Computed values

When Ru(C2H5)(CO)2 adsorbed on Ru(0001) is calculated with rev-vdW-DF2, the C–O bond distance in the adsorbate is 1.19 Å. We ran r2SCAN meta-GGA on Sb substituting for Si at the coincidence interface of C54 TiSi2(001) with Si-terminated 3C-SiC(111) (1 solute atom/0.59 nm², supercell matching 3:7 surface cells, rotation θ = 10.7°, ε(SiC) = 1.6%, 1%, with a < b < c) (remark: not checked against measurements; an idealized interface, with no sites tried inside the SiC) and found that its free surface segregation energy, bulk TiSi2 substitutional site → TiSi2 fracture surface (negative when surface-bound) is -1.61 eV.